* tetragonal AuCo$_2$Ta$_2$ (space group P4/mbm): DFT (r2SCAN) dip position in the reflection spectrum 740 nm, reflectance at the local minimum of the reflection spectrum 48 %
* tetragonal YZnZr$_2$ (space group P4mm): DFT (r2SCAN) dip position in the reflection spectrum 500 nm, reflectance at the local minimum of the reflection spectrum 47 %
* monoclinic CaGeRh (space group P2$_1$/c): DFT (r2SCAN) dip position in the reflection spectrum 540 nm, reflectance at the local minimum of the reflection spectrum 44 %
* hexagonal SiTi$_3$ (space group P6$_3$/mmc): DFT (r2SCAN) dip position in the reflection spectrum 400 nm, reflectance at the local minimum of the reflection spectrum 44 %